First-principles data

According to rev-vdW-DF2, SiH2N(CH3)2 adsorbed on Si-terminated NiSi2(111) precovered with 15.6 Si per nm² (1.15 nm² cell) (remark: the surface itself rearranges; the layer rearranges into a lower form than its reference) has a shortest N–Si bond length between adsorbate and surface of 1.97 Å, a shortest bond from adsorbate Si to surface Si of 2.40 Å, a carbon–nitrogen bond length in the adsorbate of 1.49 Å, a nitrogen–silicon bond length in the adsorbate of 1.92 Å and a silicon–hydrogen bond length in the adsorbate of 1.50 Å.

According to rev-vdW-DF2, the CH₃NH–MoSi₂(110) adsorption system (tetragonal substrate, molybdenum/silicon surface termination) has a shortest N–Si bond length between adsorbate and surface of 1.86 Å, a shortest N–Mo bond length between adsorbate and surface of 2.32 Å, a carbon–hydrogen bond length in the adsorbate of 1.10 Å, a carbon–nitrogen bond length in the adsorbate of 1.48 Å and a nitrogen–hydrogen bond length in the adsorbate of 1.03 Å.